When the reaction BH3(g) → BH2* + H* (dissociative adsorption; BH2 goes to the Ge atom and H to the Si atom) at the two atoms of one dimer (bare Si and bare Ge) on otherwise H-covered Si(001)-2×1 (2.36 nm² cell) is calculated with r2SCAN+rVV10 (remark: other bonds change too), the product-state bond length of the newly formed B–Ge bond is 1.99 Å and the product-state bond length of the newly formed H–Si bond is 1.50 Å.